Simulation summary

compound, space group, case, theory, result
tetragonal NbWAl6, "P4/mmm, no. 123", -, LAK, density of electronic states g(E) within roughly 0.4 eV on either side of the Fermi level 0.385 states/eV per atom
trigonal Al2NP (11-20) surface, "P3m1, no. 156", 8.7 Å film, PBE, EA 3.95 eV